Calculated properties

DFT-r2SCAN predicts that Ni<sub>2</sub>CaSi [P6<sub>3</sub>/mmc] has a root-mean-square Fermi velocity of 5.91 10⁵ m/s, a plasma frequency along a of 6.34 eV, a plasma frequency along b of 6.34 eV and a plasma frequency along c of 2.42 eV.
DFT-r2SCAN gives Nb<sub>3</sub>Ti<sub>2</sub> [I4/mmm] a root-mean-square Fermi velocity of 3.08 10⁵ m/s, a plasma frequency along a of 4.92 eV, a plasma frequency along b of 4.92 eV and a plasma frequency along c of 3.29 eV.
DFT-r2SCAN predicts that OsY<sub>2</sub>C<sub>2</sub> [Pnma] has a root-mean-square Fermi velocity of 2.72 10⁵ m/s.
DFT-r2SCAN predicts that Li3Ag6In [P21/m] has a root-mean-square Fermi velocity of 8.28 10⁵ m/s, a plasma frequency along a of 4.78 eV, a plasma frequency along b of 6.22 eV and a plasma frequency along c of 4.84 eV.
DFT-r2SCAN gives Ga<sub>3</sub>ZnY<sub>4</sub> [Imm2] a root-mean-square Fermi velocity of 3.44 10⁵ m/s, a plasma frequency along a of 3.87 eV, a plasma frequency along b of 2.35 eV and a plasma frequency along c of 1.46 eV.
DFT-r2SCAN predicts that Ir<sub>3</sub>Ti<sub>5</sub> [P4/mmm] has a root-mean-square Fermi velocity of 3.09 10⁵ m/s, a plasma frequency along a of 3.43 eV, a plasma frequency along b of 3.43 eV and a plasma frequency along c of 1.90 eV.
DFT-r2SCAN predicts that Ba2In2Bi3 [C2/m] has a root-mean-square Fermi velocity of 4.71 10⁵ m/s, a plasma frequency along a of 1.17 eV, a plasma frequency along b of 2.15 eV and a plasma frequency along c of 0.92 eV.
DFT-r2SCAN predicts that SnRh<sub>4</sub>Sb [Pmn2<sub>1</sub>] has a root-mean-square Fermi velocity of 2.32 10⁵ m/s, a plasma frequency along a of 2.49 eV, a plasma frequency along b of 2.42 eV and a plasma frequency along c of 2.95 eV.
DFT-r2SCAN predicts that Ti<sub>2</sub>ZrSb [Cmcm] has a root-mean-square Fermi velocity of 3.76 10⁵ m/s, a plasma frequency along a of 3.59 eV, a plasma frequency along b of 1.86 eV and a plasma frequency along c of 3.56 eV.
DFT-r2SCAN gives D024 Pt<sub>3</sub>Zr a root-mean-square Fermi velocity of 5.36 10⁵ m/s, a plasma frequency along a of 1.96 eV, a plasma frequency along b of 1.96 eV and a plasma frequency along c of 2.61 eV.
DFT-r2SCAN gives Sc<sub>2</sub>GeSe [Cmcm] a root-mean-square Fermi velocity of 3.91 10⁵ m/s, a plasma frequency along a of 2.70 eV, a plasma frequency along b of 2.26 eV and a plasma frequency along c of 3.37 eV.
DFT-r2SCAN gives SnAlV<sub>4</sub> [P3m1] a root-mean-square Fermi velocity of 2.67 10⁵ m/s, a plasma frequency along a of 3.06 eV, a plasma frequency along b of 3.06 eV and a plasma frequency along c of 2.15 eV.
DFT-r2SCAN gives Zn<sub>4</sub>Pt<sub>2</sub>Y [P4<sub>2</sub>/mnm] a root-mean-square Fermi velocity of 7.03 10⁵ m/s, a plasma frequency along a of 4.60 eV, a plasma frequency along b of 4.60 eV and a plasma frequency along c of 5.91 eV.
DFT-r2SCAN predicts that TiV2N [P4/nmm] has a root-mean-square Fermi velocity of 2.59 10⁵ m/s, a plasma frequency along a of 3.42 eV, a plasma frequency along b of 3.42 eV and a plasma frequency along c of 1.91 eV.
DFT-r2SCAN predicts that Cr2SiB2 [Cmmm] has a root-mean-square Fermi velocity of 3.29 10⁵ m/s, a plasma frequency along a of 2.35 eV, a plasma frequency along b of 2.62 eV and a plasma frequency along c of 3.95 eV.
DFT-r2SCAN predicts that HfTa3C2 [P-3m1] has a root-mean-square Fermi velocity of 3.66 10⁵ m/s, a plasma frequency along a of 2.83 eV, a plasma frequency along b of 2.83 eV and a plasma frequency along c of 3.38 eV.
DFT-r2SCAN predicts that Ni4AlGe3 [Cm] has a root-mean-square Fermi velocity of 5.10 10⁵ m/s, a plasma frequency along a of 3.74 eV, a plasma frequency along b of 6.22 eV and a plasma frequency along c of 4.22 eV.
DFT-r2SCAN predicts that D019 Al<sub>3</sub>Y has a root-mean-square Fermi velocity of 6.74 10⁵ m/s.
DFT-r2SCAN gives PdSrP [P6<sub>3</sub>/mmc] a root-mean-square Fermi velocity of 6.45 10⁵ m/s, a plasma frequency along a of 5.85 eV, a plasma frequency along b of 5.85 eV and a plasma frequency along c of 0.86 eV.
DFT-r2SCAN predicts that PdNi<sub>3</sub>Si<sub>4</sub> [P2<sub>1</sub>/m] has a root-mean-square Fermi velocity of 6.74 10⁵ m/s, a plasma frequency along a of 5.43 eV, a plasma frequency along b of 5.13 eV and a plasma frequency along c of 4.37 eV.
DFT-r2SCAN predicts that Cu3Au-type Cu<sub>3</sub>Pt has a root-mean-square Fermi velocity of 7.42 10⁵ m/s, a plasma frequency along a of 6.76 eV, a plasma frequency along b of 6.76 eV and a plasma frequency along c of 6.76 eV.
DFT-r2SCAN gives Al<sub>2</sub>Ti<sub>6</sub>C [Fm-3m] a root-mean-square Fermi velocity of 1.36 10⁵ m/s, a plasma frequency along a of 1.97 eV, a plasma frequency along b of 1.97 eV and a plasma frequency along c of 1.97 eV.
DFT-r2SCAN predicts that Rh<sub>3</sub>SrAs<sub>2</sub> [Imma] has a root-mean-square Fermi velocity of 2.72 10⁵ m/s, a plasma frequency along a of 3.04 eV, a plasma frequency along b of 2.41 eV and a plasma frequency along c of 1.81 eV.
DFT-r2SCAN gives rock-salt ZrN [Fm-3m] a root-mean-square Fermi velocity of 10.59 10⁵ m/s.
DFT-r2SCAN predicts that Ag<sub>3</sub>Y<sub>2</sub> [I4/mmm] has a root-mean-square Fermi velocity of 4.90 10⁵ m/s, a plasma frequency along a of 4.36 eV, a plasma frequency along b of 4.36 eV and a plasma frequency along c of 4.06 eV.
DFT-r2SCAN predicts that InCu<sub>4</sub>Mg [F-43m] has a root-mean-square Fermi velocity of 7.70 10⁵ m/s, a plasma frequency along a of 6.92 eV, a plasma frequency along b of 6.92 eV and a plasma frequency along c of 6.92 eV.
DFT-r2SCAN gives Zr<sub>3</sub>SrN<sub>4</sub> [R-3m] a root-mean-square Fermi velocity of 6.87 10⁵ m/s, a plasma frequency along a of 4.87 eV, a plasma frequency along b of 4.87 eV and a plasma frequency along c of 3.94 eV.
DFT-r2SCAN predicts that Zr<sub>3</sub>Se<sub>4</sub> [Cmmm] has a root-mean-square Fermi velocity of 5.32 10⁵ m/s, a plasma frequency along a of 3.93 eV, a plasma frequency along b of 3.77 eV and a plasma frequency along c of 5.20 eV.
DFT-r2SCAN predicts that Y<sub>4</sub>Si<sub>3</sub>Se [I4/mmm] has a root-mean-square Fermi velocity of 4.77 10⁵ m/s, a plasma frequency along a of 3.92 eV, a plasma frequency along b of 3.92 eV and a plasma frequency along c of 3.47 eV.
DFT-r2SCAN predicts that SrCoGa4 [Pmma] has a root-mean-square Fermi velocity of 5.32 10⁵ m/s, a plasma frequency along a of 3.74 eV, a plasma frequency along b of 4.13 eV and a plasma frequency along c of 3.16 eV.
DFT-r2SCAN gives Sr2HgN [Cmcm] a root-mean-square Fermi velocity of 4.04 10⁵ m/s, a plasma frequency along a of 3.37 eV, a plasma frequency along b of 1.13 eV and a plasma frequency along c of 2.87 eV.
DFT-r2SCAN gives TiNb4In [Cmmm] a root-mean-square Fermi velocity of 4.03 10⁵ m/s, a plasma frequency along a of 3.60 eV, a plasma frequency along b of 3.11 eV and a plasma frequency along c of 5.19 eV.